Calculated properties

Bi substituting for Ge in a sheet of Ge2AlTaO6 (1 in 6) was studied in r2SCAN (remark: doubtful), where its electron affinity equals 2.95 eV. Within HSE06, L21 MnCu$_2$Al is found to have a N(E) within ~0.4 eV of E$_F$ of 0.268 states/eV per atom, a spin polarisation in the vicinity of the Fermi level of -17.99 % and a maximum local spin moment of 4.243 μB. Experiment gives MnCu2Al (Fm-3m) an ordered moment of 4 μB (Heusler, for Mn). The (001) surface of Ag2S in P212121 (10.6 Å film) was studied in HSE06, where its valence band maximum below the vacuum level equals 5.97 eV. A Ru-for-Ir substitution in RbIrTe$_2$ in R$\bar{3}$m (1 in 7) was studied in PBEsol+DMFT, where its largest screened d-shell local moment in the paramagnetic phase equals 0.141 μB and its maximum instantaneous local moment of a d shell equals 1.272 μB. ordered Mo$_{0.25}$W$_{0.75}$Pt in Fmm2 was studied in WC (remark: doubtful: it includes the strain energy of another functional's geometry), where its enthalpy of mixing ΔH$_{mix}$ from the Pmma end members MoPt and WPt equals -2.739 meV atom⁻¹. Within PBEsol, the (10-11) surface of FeRh4Si2 in R-3m (3.5 Å film) is found to have a net spin moment of 0.68 μ_B/atom. Sc$_6$Sb$_2$As$_3$Te in C2/m was studied in r2SCAN, where its unit-cell parameter a equals 17.55 Å, its lattice parameter b equals 3.993 Å and its c-axis lattice parameter equals 8.070 Å. Within MACE-MPA-0 (machine-learned potential), a Hf-for-Ca substitution (site 2 of 2) in CaPd$_3$Si$_2$ in Imm2 (1 in 6) is found to have a substitutional energy of 1.32 eV. Within r2SCAN, an As-for-Bi substitution in Au$_3$Sn$_2$Bi$_2$ in C2/m (12.5% As) is found to have a N(E) within ~0.4 eV of E$_F$ of 0.378 states/eV per atom. Within vdW-DF2, Zr$_2$ZnIn in Pmmm (remark: doubtful: it includes the strain energy of another functional's geometry) is found to have an E$_{form}$ of -0.12 eV per atom. NbPtS$_2$Se$_2$ in Pm was studied in HSE06+D3(BJ), where its N(E) within ~0.2 eV of E$_F$ equals 0.371 states/eV per atom. Within r2SCAN, a neutral Te interstitial in Hf$_3$Sn$_2$Se$_5$Te$_5$ in P1 (30-atom cell) is found to have a N(E) within ~0.4 eV of E$_F$ of 0.261 states/eV per atom.